Compound, Space group, System, Functional, Remark, Conduction band minimum below the vacuum level [eV]
CoO6Pt2, "P-31m, no. 162", "(11-20) surface, 10.2 Å film", DFT-HSE06, doubtful, 6.26
strontium selenite, "P2_1/m, no. 11", "(001) surface, 6.2 Å film", PBEsol+D3(BJ), -, 1.14
Ag2NaSe2Tl, "P-3m1, no. 164", "(11-20) surface, 8.9 Å film", DFT-HSE06, -, 3.40
LiZnCl3, C2/m, "sheet, 1 layer", optPBE-vdW, -, 3.36
KCaAs, P4/nmm, "(100) surface, 10.1 Å film", DFT-r2SCAN, -, 1.96
CeCo2Ge2, "I4/mmm, no. 139", "(100) surface, 4.0 Å film", rMS-RPBEl, -, 3.83
F8Zn2Zr, "C2/m, no. 12", "(001) surface, 4.3 Å film", DFT-PBEsol, -, 3.47
sodium nickel oxide, "Pmmn, no. 59", "(010) surface, 6.8 Å film", DFT-r2SCAN, -, 3.83